First-principles data

At the RPBE-D3//r2SCAN+rVV10 level, adsorbed H2O on Si(111):CH3 with every surface Si site bearing one CH3 (adsorbed without dissociation, 0.87/nm²) (remark: not checked against measurements) shows an adsorption energy, negative when adsorption is favourable of -0.12 eV.

According to rev-vdW-DF2, atomic H adsorbed on bare NiAl(110) (coverage 1.08 per nm²) (remark: the same calculation in r2SCAN+rVV10 missed its lab check) has an adsorption energy, negative when adsorption is favourable of -2.73 eV and an adsorption energy relative to ½ H2 of -0.30 eV.

According to r2SCAN+rVV10//rev-vdW-DF2, N2 adsorbed on Cu(111) (remark: the same calculation in rev-vdW-DF2 missed its lab check) has a surface binding energy of the adsorbate, Eb (negative if bound) of -0.10 eV and a ΔE_form (ref. NH3(g) and H2(g)) of 1.89 eV.

At the r2SCAN+rVV10//rev-vdW-DF2 level, SiI2 on the (111) surface of molybdenum (remark: the same calculation in rev-vdW-DF2 missed its lab check) shows a surface binding energy of the adsorbate, Eb (negative if bound) of -4.55 eV and a reaction energy to form it from the gases HI, SiH4 and H2 of -4.37 eV.

At the RPA@PBEsol//r2SCAN+rVV10 level, HCl adsorbate on F-modified α-cristobalite SiO2(101) (F: 4.9 nm⁻²) (adsorbed without dissociation, 0.61/nm²) (remark: not checked against measurements) shows an adsorption energy, negative when adsorption is favourable of -0.15 eV.

According to rev-vdW-DF2//r2SCAN+rVV10, ZnEt2 adsorbed on hydroxylated α-Al2O3(0001), with 15.3 bridging OH per nm² (adsorbed without dissociation, 0.73/nm²) (remark: not checked against measurements) has an adsorption energy, negative when adsorption is favourable of -0.64 eV.

According to HSE06-D3//r2SCAN+rVV10, HfCl4 on fluorinated cubic bixbyite In2O3(111) at 10.1 F nm⁻² (adsorbed without dissociation, 0.56/nm²) (remark: not checked against measurements; one of several forms of this termination; a bond of the surface opens) has an adsorption energy, negative when adsorption is favourable of -2.65 eV.

At the RPBE//rev-vdW-DF2 level, CH3NCHC(CH2)OH adsorbed on δ-Ni2Si(100) (b < a < c setting) with Ni termination (remark: the same calculation in rev-vdW-DF2 missed its lab check) shows a surface binding energy of the adsorbate, Eb (negative if bound) of -0.78 eV and a formation energy relative to CH4(g), H2O(g), NH3(g) and H2(g) of 5.69 eV.

According to RPA+rSE@PBEsol//r2SCAN+rVV10, acetylacetone (enol) adsorbed on hydroxylated monoclinic HfO2(-111), with 2.3 terminal OH and 2.3 bridging OH per nm² (adsorbed without dissociation, 0.76/nm²) (remark: not checked against measurements; at best metastable, as a reacted form is lower in r2SCAN+rVV10; a bond of the surface opens) has an adsorption energy, negative when adsorption is favourable of -1.45 eV.

At the ωB97M-V//r2SCAN+rVV10 level, H2S adsorbed on bare zinc-blende ZnS(110) (adsorbed without dissociation, 0.82/nm²) (remark: the same calculation in r2SCAN+rVV10 missed its lab check) shows an adsorption energy, negative when adsorption is favourable of -0.76 eV.

At the rev-vdW-DF2 level, SiF(CH3)3 on the (0001) surface of ruthenium (remark: this method missed its lab check) shows a surface binding energy of the adsorbate, Eb (negative if bound) of -0.47 eV and a formation energy relative to CH4(g), SiH4(g), HF(g) and H2(g) of -1.17 eV.

According to rev-vdW-DF2//r2SCAN+rVV10, CO on unpassivated GaAs(110) (adsorbed without dissociation, 0.74/nm²) (remark: the same calculation in r2SCAN+rVV10 missed its lab check) has an adsorption energy, negative when adsorption is favourable of -0.38 eV.

At the RPBE//rev-vdW-DF2 level, SiCl2 adspecies on the Si termination of Mo5Si3(110) (remark: the same calculation in rev-vdW-DF2 missed its lab check) shows a surface binding energy of the adsorbate, Eb (negative if bound) of -1.82 eV and a reaction energy to form it from the gases HCl, SiH4 and H2 of -1.90 eV.

At the RPBE-D3//r2SCAN+rVV10 level, pyridine adsorbed on hydroxylated anatase TiO2(001), with 4.7 terminal OH per nm² (adsorbed without dissociation, 0.78/nm²) (remark: not checked against measurements; the real surface's reconstruction is left out) shows an adsorption energy, negative when adsorption is favourable of -0.87 eV.

At the r2SCAN+rVV10//rev-vdW-DF2 level, CH3CHO on the Co/Si-terminated (110) surface of CoSi2 (remark: the same calculation in rev-vdW-DF2 missed its lab check) shows a surface binding energy of the adsorbate, Eb (negative if bound) of -1.94 eV and a reaction energy to form it from the gases CH4, H2O and H2 of 0.93 eV.

At the optB88-vdW//rev-vdW-DF2 level, SiH2I2 adsorbed on Si-terminated tetragonal WSi2(112) (remark: the same calculation in rev-vdW-DF2 missed its lab check) shows a surface binding energy of the adsorbate, Eb (negative if bound) of -0.70 eV and a reaction energy to form it from the gases HI, SiH4 and H2 of -2.07 eV.